Calculated properties

1. Ga2Al5P7 [Imm2], neutral Al interstitial, 28-atom cell: DFT-PBEsol maximum host-atom displacement 0.136 angstrom
2. BaMgAgGa [R3m], point defect Ba_i^{0}, calculated in a cell of 32 atoms: DFT-PBEsol maximum host-atom displacement 3.988 angstrom
3. La5PSe4 [I4/mmm], point defect P_i^{0}, calculated in a cell of 30 atoms: DFT (r2SCAN) maximum host-atom displacement 0.293 angstrom
4. Pt2AgGa [P4/mmm], neutral Pt interstitial, 32-atom cell: DFT (r2SCAN) maximum host-atom displacement 2.060 angstrom
5. Ag11CuSn3Sb [Pmm2], point defect Ag_i^{0}, calculated in a cell of 32 atoms: DFT (r2SCAN) maximum host-atom displacement 2.495 angstrom
6. SnSi2Ge3 [Cc], point defect Sn_i^{0}, calculated in a cell of 36 atoms: DFT (r2SCAN) maximum host-atom displacement 2.502 angstrom
7. Ba2Rh [P4_2/mnm], point defect Ba_i^{0}, calculated in a cell of 24 atoms: DFT (r2SCAN) maximum host-atom displacement 0.682 angstrom
8. YNi4Zn8 [C2/m], point defect C_i^{0}, calculated in a cell of 26 atoms: DFT (r2SCAN) maximum host-atom displacement 0.432 angstrom
9. Hf4NiAl [I422], point defect Hf_Ni^{0}, calculated in a cell of 24 atoms: DFT (r2SCAN) maximum host-atom displacement 0.153 angstrom
10. InGa3N2As2 [Cmm2], point defect V_Ga^{0} (site 2 of 2), calculated in a cell of 32 atoms: DFT (r2SCAN) maximum host-atom displacement 1.675 angstrom
11. TiMo6CrN8 [P-1], point defect C_i^{0}, calculated in a cell of 32 atoms: DFT (r2SCAN) maximum host-atom displacement 0.851 angstrom
12. HfTa5C6 [C2/m], point defect C_i^{0}, calculated in a cell of 36 atoms: DFT (r2SCAN) maximum host-atom displacement 0.362 angstrom